Within r2SCAN with HSE06 band edges, K on Ba's site in BaSO4 (Pnma) (in the growth that favours it most) (remark: further charges may be stable) is found to have a formation energy for E_F in the middle of the band gap of -1.43 eV. A vacancy on the barium sublattice in BaGeTeO₆ (P-6c2) was studied in r2SCAN with HSE06 band edges, where its (−/2−) CTL above the VBM equals 1.87 eV and its (−/2−) CTL below the CBM equals 3.08 eV. Within r2SCAN, dilute oxygen on the boron site in V₂B₃ (Cmcm) is found to have a dissolution energy at saturation of 3.65 eV and a ΔV of 2.7 Å³ per solute atom. Within HSE06, migration of the arsenic interstitial in diamond-cubic carbon (q = +1, unpaired electrons: 2) (remark: If the spin changes on the way, to 0 unpaired electrons, the barrier in r2SCAN could be as low as 7.98 eV; If the spin changes on the way, to 0 unpaired electrons, the barrier in HSE06 could be as low as 7.86 eV) is found to have an activation energy for 3D migration of 8.40 eV. Within r2SCAN+rVV10, the Ag₂In₂TeS₃ (001) surface (C2) (terminated by Ag over Te, from the bulk band edges) is found to have an ionization potential of 5.47 eV. the HoPd₂Sn (111) surface (Fm-3m) (terminated by a half-occupied layer of Sn over Pd) was studied in r2SCAN, where its outward relaxation of surface Sn atoms relative to the slab center equals -0.18 angstrom. Within r2SCAN, a neutral Si vacancy in A15 Mo3Si (Pm-3n) (Si-rich) is found to have a formation energy E_f of 3.66 eV. Manganese on the calcium site in SrCaSn (Pnma) (defect formation energy minimized over growth conditions) was studied in r2SCAN with HSE06 band edges, where its formation energy at the VBM for charge state -1 equals 1.43 eV. Within HSE06, Ta on Hf's site next to Y on Hf's site in monoclinic HfO2 (P21/c) (remark: the host may rearrange around Y_Hf(+1)) is found to have a complex binding energy (Fermi level at the host's own trapped hole's level, positive = bound) of -0.02 eV. A vacancy on the aluminum sublattice in MgInAlTe₄ (I-4) (defect formation energy minimized over growth conditions) was studied in r2SCAN+rVV10 with HSE06 band edges, where its formation energy at the VBM for charge state -3 equals 6.10 eV. the GdAg₂Si₂ (112) surface (I4/mmm) (terminated by Si over GdAg₂) was studied in r2SCAN, where its sphere-integrated magnetic moment of the topmost gadolinium atoms equals 7.13 Bohr magnetons. Within r2SCAN+rVV10 with HSE06 band edges, Ba₆Te₃SeS₂ (C2/m) is found to have a p-type limit of E_F − E_V of -0.29 eV and a depth of the n-type pinning level below E_C of -1.37 eV. the AgPd(SO₄)₂ (101) surface (C2/m) (terminated by 4 O over S, from the bulk band edges) was studied in HSE06, where its electron affinity (EA) equals 6.87 eV. the BiGeTe₃ (0001) surface (P-31m) (terminated by 3 Te over Ge, from the bulk band edges) was studied in HSE06, where its electron affinity (EA) equals 4.35 eV. the BaGeS₃ (001) surface (P2₁/c) (terminated by BaS over S, from the bulk band edges) was studied in HSE06, where its ionization potential equals 5.58 eV. ZrFeSi (Pnma) was studied in r2SCAN, where its magnetic moment equals 0.67 μB/atom. Within r2SCAN, the (102) surface of SrAgSeF (P4/nmm) (ending in AgF over Se, from the bulk band edges) is found to have an ionization potential of 4.57 eV. the BaIrZnGa₂ (101) surface (P4/mmm) (terminated by ZnGa over BaIrGa) was studied in r2SCAN, where its work function equals 3.71 eV. A vacancy on the sulfur sublattice in Zn₅Se₄S (R3m) (defect formation energy minimized over growth conditions) was studied in r2SCAN with HSE06 band edges (remark: further charges may be stable), where its formation energy for E_F in the middle of the band gap equals 1.87 eV. Within r2SCAN+rVV10 with HSE06 band edges, a vacancy on the molybdenum sublattice in 3R-molybdenum diselenide (R3m) is found to have a number of unpaired electrons per defect of charge -1 of 1. Within HSE06, a (100)-oriented surface of AgZrO(AsO₄) (C2/c) (terminated by O over O and AgZrOAs, from the bulk band edges) is found to have an electron affinity (EA) of 3.54 eV. Within r2SCAN+rVV10, the Ag₂SnTeSe₂ (100) surface (Cmc2₁) (terminated by AgSe over SnTe) is found to have an azimuthally averaged tensile surface stress of -0.2 N/m. Migration of the carbon interstitial in cadmium telluride (q = 0, unpaired electrons: 2) was studied in r2SCAN (remark: If the spin changes on the way, to 0 unpaired electrons, the barrier in r2SCAN could be as low as 0.78 eV; If the spin changes on the way, to 0 unpaired electrons, the barrier in HSE06 could be as low as 0.80 eV; this method missed its lab check), where its activation energy for 3D migration equals 0.98 eV. Dilute-limit Sn incorporation in CaAuIn₂ (Cmcm) was studied in r2SCAN (remark: it replaces In), where its dissolution energy at saturation equals 0.14 eV and its ΔV equals 1.1 Å³ per solute atom. Within r2SCAN+rVV10 with HSE06 band edges, a lithium interstitial defect in trigonal antimony triiodide (in equilibrium with the host's decomposition products) (remark: further charges may be stable) is found to have a formation energy at the VBM for charge state +1 of -1.09 eV, a formation energy at the VBM for charge state 0 of 0.91 eV and a formation energy at the VBM for charge state -1 of 3.73 eV. Bromine on the sulfur site in GeAsS (Pnna) was studied in r2SCAN+rVV10 with HSE06 band edges (remark: further charges may be stable), where its (+/−) CTL above the VBM equals 1.66 eV and its (+/−) CTL below the CBM equals 0.93 eV. A neutral vacancy on the indium sublattice in LaNiIn₄ (Cmcm) (4a site (0, 0, 0), In-rich conditions) was studied in r2SCAN, where its E_f (unrelaxed) equals 1.18 eV and its change in total magnetic moment equals 0.0 Bohr magnetons. The (116) surface of CuIn2AsTe2 (I-4m2) (ending in Te over CuIn2As, from the bulk band edges) was studied in r2SCAN+rVV10, where its electron affinity (EA) equals 4.63 eV. Antimony on the germanium site in Cd₂GeSiAs₄ (I-4) was studied in HSE06, where its (+/0) CTL above the VBM equals 1.01 eV and its (+/0) CTL below the CBM equals 0.00 eV. PaSbS₄ (C2/m) was studied in r2SCAN+rVV10, where its energy above the hull (EAH) equals 57 meV atom⁻¹, its cohesive energy E_c equals 4.77 eV atom⁻¹, its calculated density equals 5.02 g/cm^3 and its formation energy with SOC equals -1.118 eV atom⁻¹. Within r2SCAN+rVV10, the Sr₃Mg₂Cu₂Sb₄ (10-10) surface (P-3m1) (terminated by a half-occupied layer of Sr over MgCuSb₂, from the bulk band edges) is found to have an electron affinity (EA) of 1.80 eV. Dilute-limit Fe incorporation in phi-Mn₃Al₁₀ was studied in r2SCAN (remark: it replaces Mn), where its dissolution energy at saturation equals 0.03 eV, its ΔV equals -2.4 Å³ per solute atom and its solute magnetic moment equals 2.0 Bohr magnetons.